Computed values

[r2SCAN] Heusler TiRu2Al (space group Fm-3m), Zn substituting for Al, 1 in 8: lattice constant a = 6.057 Å, average distance from the dopant site to its 8 nearest neighbors = 2.637 Å, volumetric strain based on volume per atom = 0.004 %
[PBEsol] In5GaN6 (space group P31m, no. 157), Pb_In (site 2 of 2), 1/15 substitution: computed width of the largest electronic gap close to EF = 0.274 eV, computed occupied-unoccupied gap = 0.000 eV
[PBEsol] Si2CGe (space group P3m1, no. 156): lattice constant a = 3.422 Å, c lattice constant = 5.962 Å
[PBEsol] SrTiO3 (strontium titanate) (space group Amm2, no. 38): lattice constant a = 3.888 Å, cell length b = 5.508 Å, c lattice constant = 5.514 Å
[LDA (VWN)] fct iron platinum (110) surface, film thickness 11.4 Å: magnetic moment per atom = 1.6 Bohr magnetons per atom
[MACE-MPA-0 (machine-learned potential)] ordered Sc0.5In0.5N (110) surface (space group P4/mmm, no. 123), film thickness 4.6 Å: surface energy γ = 0.9 J/m²
[LDA] FePt2Ni (space group P4/mmm), (110) surface, 7.7 Å film (remark: doubtful: it includes the strain energy of another functional's geometry): surface energy γ = 2.9 J/m²
[PBEsol] TiSi (titanium monosilicide) (space group Cmmm, no. 65): formation energy from the elements = -0.6 eV/atom [observed: TiSi (Pnma): formation enthalpy -39.2 kcal/mol (298 K)]
[PBEsol+D3(BJ)] MgCd2Zn3O6 (space group P3m1, no. 156), neutral Mg_i, 36-atom simulation cell, with respect to the elemental phases (remark: doubtful: it includes the strain energy of another functional's geometry): defect formation enthalpy ΔHf = -1.6 eV
[PBE] ordered SnS0.5Se0.5 (space group Pmc21, no. 26), 2D sheet, layer count 2 (remark: doubtful): electron affinity χ = 3.6 eV
[SevenNet-l3i5+D3(BJ) (machine-learned potential)] GaAlO3 (space group R-3, no. 148), neutral Al_Ga, 40-atom simulation cell, with respect to the elemental phases: defect formation enthalpy ΔHf = -2.9 eV
[PBE] Ta3Ga2 (100) surface (space group P4/mbm, no. 127), film thickness 3.4 Å: E_vac − EF = 4.5 eV
[PBEsol] Na2Li2TeSe (11-20) surface (space group R3m, no. 160), film thickness 7.1 Å: ⟨dNN⟩ = 2.727 Å, slab thickness between the outermost nuclei = 5.305 Å, minimum atomic pair distance r_min = 2.567 Å
[LDA] AlNbN2 (space group R-3m, no. 166): density of states within about 0.2 eV of the Fermi energy = 0.226 states/eV per atom
[PBEsol] Al5GaN4P2 (space group P31m, no. 157), Pb_Al (3-fold site), dopant: Pb, 6.67%: lattice constant a = 5.920 Å, c lattice constant = 5.483 Å, average distance from the dopant site to its 3 nearest neighbors = 2.393 Å, volumetric strain based on volume per atom = 3.256 %
[PBE] L12 PdNi3 (space group Pm-3m), (111) surface, 8.4 Å film: surface energy γ = 1.7 J/m²
[PBEsol] MgGeN2 (magnesium germanium nitride) (space group P3m1, no. 156), Sn_Ge, 1/9 substitution: lattice constant a = 3.232 Å, c lattice constant = 5.388 Å, average distance from the impurity site to its closest neighbour = 1.962 Å, volumetric strain based on volume per atom = 1.801 %
[PBE] C11b Cr2Al, Si_Al, 1/9 substitution: density of states within about 0.4 eV of the Fermi energy = 0.791 states/eV per atom
[HSEsol] CuNi2I6 (space group C2/m) (remark: not the ground state): largest local spin magnetic moment μ_spin = 1.478 μB
[MACE-MPA-0 (machine-learned potential)] SrIn2SbP (11-20) surface (space group P63mc, no. 186), film thickness 4.4 Å: surface energy γ = 0.4 J/m²
[PBE+D3(BJ)] Hf3Zr4TaS16 (space group P3m1, no. 156): atomic volume = 21 Å³ per atom
[PBEsol] HfMoN2 (space group P-6m2, no. 187): density of states within about 0.2 eV of the Fermi energy = 0.618 states/eV per atom, Fermi velocity averaged over the Fermi surface = 2.852 10⁵ m/s, modulus of rigidity (Hill average) = 131.3 GPa, Young's modulus (Voigt–Reuss–Hill average) = 346.1 GPa, single-crystal elastic constant C11 = 505.4 GPa, single-crystal elastic constant C12 = 210.1 GPa
[PBEsol] α-PbO2-type germanium dioxide (010) surface, film thickness 13.5 Å (remark: doubtful: it includes the strain energy of another functional's geometry): surface energy γ = 1.6 J/m²
[HSE03] ordered In0.75Ga0.25N (space group P3m1, no. 156), Al_Ga, 1/4 substitution: computed width of the largest electronic gap close to EF = 0.747 eV, computed occupied-unoccupied gap = 0.747 eV
[PET-OMat-S (machine-learned potential)] Sn2Si4C3Ge3 (space group P3m1, no. 156), neutral Va_C (site 2 of 3), 36-atom simulation cell, with respect to the elemental phases: defect formation enthalpy ΔHf = 0.2 eV
[AM05] YGaN2 (space group P-4m2, no. 115), Pb_Y, 1/8 substitution (remark: doubtful: it includes the strain energy of another functional's geometry): substitutional energy = 4.4 eV
[PBE] C49 TiSi2 (space group Cmcm), (001) surface, 3.6 Å film: surface energy γ = 1.7 J/m²
[rev-vdW-DF2] W2TiMoO8 (space group Cm, no. 8), N_O (site 6 of 8), dopant: N, 6.25%: density of states within about 0.4 eV of the Fermi energy = 0.224 states/eV per atom
[r2SCAN] ZrTiNbN3 (010) surface (space group Imm2, no. 44), film thickness 8.8 Å: ⟨dNN⟩ = 2.146 Å, slab thickness between the outermost nuclei = 6.939 Å, minimum atomic pair distance r_min = 2.100 Å
[PBE0@PBE] K3Cl2Br (001) surface (space group Immm, no. 71), film thickness 6.9 Å: computed band gap = 5.9 eV
[PBE] ZnScGaO4 (space group R3m), neutral Ga vacancy, 28-atom cell: total magnetic moment per cell = 3 μB, largest local spin magnetic moment μ_spin = 0.343 μB
[r2SCAN] ThWB4 (space group Cmmm, no. 65), Ta_W, 1/4 substitution: density of states within about 0.4 eV of the Fermi energy = 0.230 states/eV per atom